With r2SCAN, we obtain for C on Si's site near the interface of nitrided SiO2 on the polar faces of 4H-SiC (5.8 Å into the 4H-SiC from interface 1, the Si face, (0001), of 4H-SiC against nitrided SiO2) (remark: one site in one model; one charge is only metastable; the same calculation in HSE06 missed its lab check) a (+1/0) charge transition level above the VBM of 4H-SiC of -0.28 eV, a (0/-1) charge transition level above the VBM of 4H-SiC of 2.95 eV, a (0/-2) charge transition level above the VBM of 4H-SiC of 2.96 eV and a (-1/-2) charge transition level above the VBM of 4H-SiC of 2.96 eV.